DFT results

LAK on r2SCAN geometries gives an O atom (bonded to 3 In and 1 Zn; 3.10 Å from the defect) at interstitial H (charge -1; as a hydroxyl; nearest metals Ga at 2.7 Å, In at 2.8 Å, In at 2.8 Å, Zn at 2.9 Å and In at 2.9 Å) in amorphous InGaZnO4 (remark: such values missed their lab check; a learned potential made the glass; it may ionize in a larger cell; metals trap two of the electrons, and in HSE06 such forms are almost never as stable as charge +1) a ¹⁷O QCC (C_Q) of -2.40 MHz.
LAK on r2SCAN geometries gives an O atom (bonded to 3 In; to 4 In without the defect; 3.58 Å from the defect) at an O vacancy holding one H (charge -1; as H on metal; the missing O was bonded to 3 In and 1 Zn; nearest metals In at 1.9 Å, Zn at 2.3 Å, In at 2.3 Å, In at 2.5 Å and In at 3.7 Å) in amorphous phase of In-Ga-Zn-O with 5:1:3 cation stoichiometry (remark: such values missed their lab check; a learned potential made the glass; it may ionize in a larger cell; metals trap two of the electrons, and in HSE06 such forms are almost never as stable as charge +1; the sign means little, as η is near 1) a ¹⁷O QCC (C_Q) of 3.56 MHz.
LAK on r2SCAN geometries predicts that an O atom (bonded to 4 In; 2.54 Å from the defect) (the lower in coupling of 2 such) at interstitial H (charge -1; as H on metal; nearest metals In at 1.7 Å, In at 2.1 Å, In at 3.1 Å, Ga at 3.2 Å and Ga at 3.4 Å) in amorphous phase of In-Ga-Zn-O with 4:1:1 cation stoichiometry (remark: such values missed their lab check; a learned potential made the glass; usually not the lowest form at this charge) has a ¹⁷O QCC (C_Q) of -1.26 MHz.
r2SCAN with semicore states gives an O atom (bonded to 3 In and 1 Ga at 1.93 to 2.35 Å) in amorphous In-Ga-Zn oxide (In:Ga:Zn = 2:2:1) (defect-free, quenched sample 8) (remark: such values missed their lab check; a learned potential made the glass) a ¹⁷O QCC (C_Q) of 2.76 MHz.